Calculated properties

C21H21OP (R3)
functional: r2SCAN+rVV10
single-crystal elastic constant C15: -1.7 GPa

Ba3Bi2 (P-3m1)
functional: r2SCAN+rVV10
single-crystal elastic constant C11: 45.8 GPa
single-crystal elastic constant C12: 23.7 GPa
single-crystal elastic constant C13: 16.9 GPa
single-crystal elastic constant C33: 36.4 GPa
single-crystal elastic constant C44: 14.8 GPa
single-crystal elastic constant C14: -3.0 GPa

SrRh2 intermetallic (Fd-3m)
functional: DFT (r2SCAN)
single-crystal elastic constant C11: 168 GPa
single-crystal elastic constant C12: 93.0 GPa
single-crystal elastic constant C44: 43.7 GPa

PS5Ti4 (C2/m)
functional: DFT (r2SCAN)
single-crystal elastic constant C11: 206 GPa
single-crystal elastic constant C12: 31.4 GPa
single-crystal elastic constant C13: 24.0 GPa
single-crystal elastic constant C22: 185 GPa
single-crystal elastic constant C23: 53.6 GPa
single-crystal elastic constant C33: 134 GPa